Computed values

Task: estimate the LDA result for an atomically thin sheet of PtSnS4 (uniaxial Δa/a0 = +1%, with a the shortest lattice vector).
Answer: hole mass (harmonic mean over directions) 0.466 m_e

Task: estimate the PBE result for CdPbO2 (P4mm) (remark: doubtful).
Answer: hole mass (harmonic mean over directions) 0.682 m_e

Task: estimate the PBEsol result for ordered PbZr0.5Ti0.5O3 (Fm-3m).
Answer: hole mass (harmonic mean over directions) 0.439 m_e

Task: estimate the PBEsol result for Ag3LiH4F8 (R-3m) (remark: doubtful).
Answer: hole mass (harmonic mean over directions) 7.418 m_e

Task: estimate the PBEsol result for Ni3Cs2P2I2 (Fmm2) (pressure: 1 GPa).
Answer: hole mass (harmonic mean over directions) 3.685 m_e

Q: What does LDA give for ZnPbSeTe (R3m) (remark: doubtful: the gap is so narrow that the bands may be inverted)?
A: The hole mass (harmonic mean over directions) is 0.335 m_e.

Q: What does TPSS give for cubic perovskite strontium stannate (-1% uniaxial strain parallel to [111])?
A: The hole mass (harmonic mean over directions) is 0.996 m_e, the energy relative to the unstrained cell is 1.002 meV/atom and the uniaxial stress, positive in tension is -2.184 GPa.

Task: estimate the PW91 result for ordered Ge0.25Si0.75O2 (P3).
Answer: hole mass (harmonic mean over directions) 1.834 m_e

Q: What does PBEsol give for cubic perovskite BiAlO3 (Pm-3m) (remark: doubtful)?
A: The hole mass (harmonic mean over directions) is 1.197 m_e.

Q: What does PBE give for GeSi2N4 (Pm)?
A: The hole mass (harmonic mean over directions) is 1.189 m_e.

Q: What does PBE give for CdSnO3 (C2/m) (remark: doubtful)?
A: The hole mass (harmonic mean over directions) is 1.975 m_e.

Q: What does PBEsol give for Ga4SnSe7 (Pc) (+0.5% uniaxial strain parallel to [001]) (remark: doubtful)?
A: The hole mass (harmonic mean over directions) is 1.372 m_e.

Q: What does revPBE give for ScSnSe2I (I-4m2) (remark: doubtful)?
A: The hole mass (harmonic mean over directions) is 0.473 m_e.

Q: What does PBEsol give for ordered Hf0.25Zr0.5Ti0.25Se2 (P-42m) (remark: doubtful: the gap is so narrow that the bands may be inverted)?
A: The hole mass (harmonic mean over directions) is 0.134 m_e.

Task: estimate the PBE+D3(BJ) result for GaAlP2 (Pmc21) (+2.4% uniaxial strain along [001], other dimensions held).
Answer: hole mass (harmonic mean over directions) 0.336 m_e

Q: What does mBJ give for ordered Mg0.5Zn0.5GeO3 (R3) (+1.2% uniaxial strain parallel to [11-20])?
A: The hole mass (harmonic mean over directions) is 2.277 m_e.